Formula; Space group; Case; Method; E_form at the VBM (q = 0) [eV]; E_form at the VBM (q = -1) [eV]
CuSi₂P₃; Cc, monoclinic; aluminum on the silicon site (Al_Si), Wyck. 4a, frac. coords. 0.01 0.25 0.5, most defect-favoring growth limit; r2SCAN with HSE06 band edges; 0.75; 0.80